{"formula": "CuInSeS", "sg": "Cc", "xc": "r²SCAN", "r2SCAN electronic dielectric constant": 10.52}
{"formula": "SrMg2As2", "sg": "P-3m1", "xc": "r²SCAN", "r2SCAN electronic dielectric constant": 7.44}
{"formula": "BaYCuS3", "sg": "Cmcm", "xc": "r²SCAN", "r2SCAN electronic dielectric constant": 6.09}
{"formula": "α-zinc pyrovanadate", "xc": "r²SCAN", "r2SCAN electronic dielectric constant": 4.15}
{"formula": "SrMgF4", "sg": "Cmc21", "xc": "r²SCAN", "r2SCAN electronic dielectric constant": 2.10}
{"formula": "Zn3Al2SeS5", "sg": "Cm", "xc": "r²SCAN", "r2SCAN electronic dielectric constant": 5.07}
{"formula": "AgHg2AlTe4", "sg": "I-42m", "xc": "r²SCAN", "r2SCAN electronic dielectric constant": 10.67}
{"formula": "Pb3MoO6", "sg": "C2/c", "xc": "r²SCAN", "r2SCAN electronic dielectric constant": 5.78}
{"formula": "Ba2YGaTe5", "sg": "Cmc2_1", "xc": "r²SCAN", "r2SCAN electronic dielectric constant": 7.32}
{"formula": "rhombohedral BiAlO3", "sg": "R3c", "xc": "r²SCAN", "r2SCAN electronic dielectric constant": 5.43}
{"formula": "Ca2Ge7O16", "sg": "P-4b2", "xc": "r²SCAN", "r2SCAN electronic dielectric constant": 3.30}
{"formula": "Zn2In2S5", "sg": "P63mc", "xc": "r²SCAN", "r2SCAN electronic dielectric constant": 7.28}